First-principles data

We ran rev-vdW-DF2 on InC3Te (#174) and found that its magnetic moment per atom is 0.00 μB per atom.
We ran r2SCAN on Cs4CaMg2Br4Cl6 (#64) and found that its magnetic moment per atom is 0.00 μB per atom.
We ran HSE06 on CuIrO2 (#166) and found that its magnetic moment per atom is 0.00 μB per atom.
We ran HSE06 on CuHgInTe3 (#20) and found that its magnetic moment per atom is 0.00 μB per atom.
When YZrAl6 (#123) is calculated with r2SCAN, the magnetic moment per atom is 0.00 μB per atom.
We ran r2SCAN on Hf3Be3C5 (#160) and found that its magnetic moment per atom is 0.00 μB per atom.
We ran r2SCAN+rVV10 on TlIn2Pb (#123) and found that its magnetic moment per atom is 0.00 μB per atom.
When Ba2CeCd2As4 (#166) is calculated with r2SCAN, the magnetic moment per atom is 0.00 μB per atom.
When AgCuGa2Te2Se2 (C2) is calculated with r2SCAN+rVV10, the magnetic moment per atom is 0.00 μB per atom.
When LaDyTi2O5S2 (Cmmm) is calculated with r2SCAN (remark: 4f moments left out), the magnetic moment per atom is 0.00 μB per atom.
We ran r2SCAN on In2SbN (#33) and found that its magnetic moment per atom is 0.00 μB per atom.
When RbSn2B7N7(PF6)F4 (#7) is calculated with HSE06, the magnetic moment per atom is 0.00 μB per atom.
We ran r2SCAN on Ti3Ta2N4 (#164) and found that its magnetic moment per atom is 0.00 μB per atom.
We ran PBEsol on CaScAu2 (#225) and found that its magnetic moment per atom is 0.00 μB per atom.
We ran r2SCAN+rVV10 on CoBiSb2 (#71) and found that its magnetic moment per atom is 0.00 μB per atom.
When ReMn2B (#63) is calculated with r2SCAN, the magnetic moment per atom is 0.00 μB per atom.